compound	symmetry	case	functional	remark	substitution energy [eV]
Ge4SSe3	P21, #4	Ga atom occupying a Ge lattice site (Ga_{Ge}) (site 4 of 4), 1/16 substitution	PET-OMAD-S (machine-learned potential)	doubtful: it includes the strain energy of another functional's geometry	-0.1
Mg2CdSe2Te	Cm, #8	Hg atom occupying a Cd lattice site (Hg_{Cd}), 1/6 substitution	hybrid DFT (HSE06)	doubtful: it includes the strain energy of another functional's geometry	0.8
9R-BaRuO3	R-3m	N substituting for O (site 1 of 2), 1 in 18	r2SCAN+D3(BJ)-ATM	doubtful: it includes the strain energy of another functional's geometry	2.3
Sc2Te3	P-1, #2	Sb atom occupying a Te lattice site (Sb_{Te}) (4-fold site), 1/18 substitution	DFT (PBEsol)	-	1.5
SrCaN4	C2	Ba substituting for Sr, 1 in 4	optB88-vdW	doubtful: it includes the strain energy of another functional's geometry	0.3
Hf2TaS4Se2	P-1	Sb substituting for Se, 1 in 8	rVV10	doubtful: the cell isn't fully relaxed	2.3
Pd4SiP	Fddd	Pb substituting for Si, 1 in 4	MACE-MPA-0 (machine-learned potential)	-	1.6
LuWO4Cl	P-1	F substituting for Cl, 1 in 4	DFT (PBEsol)	-	-2.0
zinc-blende AlSb	-	Cl atom occupying a Sb lattice site (Cl_{Sb}), 1/16 substitution	mBEEF	doubtful: it includes the strain energy of another functional's geometry	2.0
B2 OsSi	-	Cu atom occupying an Os lattice site (Cu_{Os}), 1/16 substitution	MACE-MPA-0 (machine-learned potential)	-	1.8
Ga6P2As3Sb	Pmm2, #25	Cd atom occupying a Ga lattice site (Cd_{Ga}) (site 1 of 4), 1/12 substitution	DFT (r2SCAN)	doubtful	1.1
Ca3ZnAl3Ge2	P31m, #157	As atom occupying a Ge lattice site (As_{Ge}), 1/6 substitution	OFR2	doubtful: it includes the strain energy of another functional's geometry	-0.7
Ti3Ge	I4/mmm, #139	Al atom occupying a Ge lattice site (Al_{Ge}), 1/9 substitution	MS-B86bl	doubtful: it includes the strain energy of another functional's geometry	0.6
Ba2Ag4InSn3	C222	Ge substituting for Sn (5-fold site), 1 in 9	SevenNet-l3i5 (machine-learned potential)	-	0.2
rock-salt SrO	Fm-3m	Ca substituting for Sr, 1 in 16	WC	doubtful: it includes the strain energy of another functional's geometry	-0.2
MgHfBi	I4/mmm, #139	Ti atom occupying a Hf lattice site (Ti_{Hf}), 1/10 substitution	hybrid DFT (HSE06)	-	0.0
Sr3SiO5	P4/ncc, #130	Ir atom occupying a Sr lattice site (Ir_{Sr}) (6-fold site), 1/12 substitution	hybrid DFT (HSE06)	-	7.3
Ga7AlTe2Se6	P3m1, #156	In atom occupying a Ga lattice site (In_{Ga}) (site 3 of 7), 1/28 substitution	PET-OMat-S (machine-learned potential)	doubtful: it includes the strain energy of another functional's geometry	0.2
L12 MnNi3	Pm-3m, #221	Ru atom occupying a Ni lattice site (Ru_{Ni}), 1/24 substitution	DFT (PBEsol)	-	0.4
Fe6CoSi	P4/mmm, #123	Sb atom occupying a Si lattice site (Sb_{Si}), 1/4 substitution	DFT (PBEsol)	-	2.0
CuInCrS4	Imma, #74	Fe atom occupying a Cu lattice site (Fe_{Cu}), 1/4 substitution	r2SCAN+rVV10	-	-0.9
Ti4Ir7Si6	Im-3m, #229	Mg atom occupying a Ti lattice site (Mg_{Ti}), 1/8 substitution	hybrid DFT (HSE06)	-	0.2
CrHfCN	P4/mmm, #123	Ti atom occupying a Hf lattice site (Ti_{Hf}), 1/8 substitution	MACE-MPA-0 (machine-learned potential)	-	0.1
MgAg2InF7	Imma	Hg substituting for In, 1 in 4	hybrid DFT (HSE06)	doubtful: it includes the strain energy of another functional's geometry	5.7
Pt4S3Te5	P3m1	I substituting for Te (site 2 of 5), 1 in 20	r2SCAN+rVV10	-	0.6
CdZnO2	I-42d	Ga substituting for Zn, 1 in 8	vdW-DF3-opt2	-	-1.2
L12 VRh3	-	Mo atom occupying a Rh lattice site (Mo_{Rh}), 1/24 substitution	hybrid DFT (HSE06)	-	0.8
SnGe2Si5	Pm	P substituting for Ge (next to 3 Si and 1 Sn), 1 in 8	DFT (PBEsol)	-	0.2
BaNi2Al9	P6/mmm	Zn substituting for Ni, 1 in 4	DFT (r2SCAN)	-	2.9
TaNi7	P-6m2	Pd substituting for Ni (site 1 of 3), 1 in 21	OFR2	doubtful: it includes the strain energy of another functional's geometry	-0.1
ScHfZr2	Pnma	Ta substituting for Zr (site 2 of 2), 1 in 16	DFT (r2SCAN)	-	0.6
ScFe2Al4	I4/mmm	Ge substituting for Al, 1 in 16	r2SCAN+rVV10	doubtful: it includes the strain energy of another functional's geometry	0.2